formula & symmetry & case & method & remark & result \\
\hline
monoclinic GaBaLiP$_{2}$ & C2/m & - & PET-OMAD-S+D3(BJ) (machine-learned potential) & - & atomic volume 20.4 A^3/atom \\
orthorhombic ZnInScSe$_{3}$ & Cmcm & - & PET-OMat-S (machine-learned potential) & without LO-TO splitting & highest Γ-point phonon frequency 251 cm^-1 \\
monoclinic FeAs$_{4}$ & C2/m & (001)-oriented surface, 9.3 Å film & r2SCAN meta-GGA & - & theoretical energy band gap 0.00 eV \\
monoclinic Ta$_{4}$CS$_{5}$ & C2/m & (100)-oriented surface, 7.3 Å film & DFT (PBEsol) & - & work function φ 4.21 eV \\
monoclinic CdMg$_{2}$O$_{3}$ & P2/m & - & DFT (PBEsol) & - & mean Cd–neighbor distance (6 nearest neighbors) 2.267 Å \\
RbK2PtO4 & I-4m2 & (100) surface, 6.3 Å film & HSE06 hybrid DFT & - & theoretical energy band gap 0.00 eV \\
Heusler Ni2MnSn & Fm-3m & (110) surface, 6.3 Å film & DFT (PBEsol) & - & surface energy σ 1.51 J m⁻² \\
Sc2SbBi & R-3m & neutral Bi-on-Sb antisite, 28-atom cell & r2SCAN+SOC & - & D(E) averaged from about 0.4 eV below to about 0.4 eV above E$_{F}$ 0.196 states/eV per atom \\
BeSiSb2 & I-42d & Ge substituting for Si, 25% Ge & SCAN+rVV10 & - & theoretical max. energy gap near E$_{F}$ 0.237 eV; theoretical energy gap between occupied and unoccupied states 0.237 eV \\
orthorhombic Cu$_{2}$TlCsCl$_{4}$ & I222 & - & HSE06 hybrid DFT & - & theoretical direct gap E$_{g}$,dir 4.345 eV \\
triclinic ZnHgC$_{4}$N$_{4}$Se$_{4}$ & P1 & neutral native Se interstitial, 28-atom cell & HSE06 hybrid DFT & - & theoretical max. energy gap near E$_{F}$ 3.027 eV; theoretical energy gap between occupied and unoccupied states 3.027 eV \\
tetragonal Zn$_{3}$Au$_{2}$Rh & P4/mmm & (110)-oriented surface, 4.3 Å film & r2SCAN meta-GGA & - & mean nearest-neighbour (NN) spacing 2.628 Å; z$_{max}$ − z$_{min}$ of the slab's atomic positions 2.367 Å; minimum interatomic distance 2.538 Å \\